Simulation summary

With SOGGA, we obtain for RuRhP (F-43m) an E_f of -0.58 eV/atom.
Calculations on trigonal WV2SiC4 (No. 156) with LDA (remark: doubtful: it includes the strain energy of another functional's geometry) yield an E_f of 0.20 eV/atom.
With optB86b-vdW, we obtain for CsYIn2Br6 (R3) (remark: doubtful: it includes the strain energy of another functional's geometry) an E_f of -1.63 eV/atom.
Calculations on trigonal In4Ga2N5As (No. 156) with r²SCAN yield an E_f of -0.06 eV/atom.